Computed values

formula & symmetry & system & functional & remark & substitution energy [eV] \\
\hline
ordered Mg0.5Zn0.5Cl2 & C2/m & In atom occupying a Mg lattice site, biaxial ε∥ = +1.6% in (100) (parent hex. {0001}), 1/6 substitution & r²SCAN+rVV10 & doubtful: it includes the strain energy of another functional's geometry & 3.76 \\
ordered SnS1.5Se0.5 & Pmc2_1 & Bi atom occupying a Se lattice site, 1/4 substitution & DFT (LDA) & doubtful: it includes the strain energy of another functional's geometry & 1.36 \\
α-cobalt & P6_3/mmc & substitutional Ni, 1/36 substitution & MACE-MPA-0 (machine-learned potential) & - & -0.01 \\
KMo2AgC2 & P-6m2 & Pt substituting for Ag, 1 in 4 & MACE-MPA-0 (machine-learned potential) & - & -1.00 \\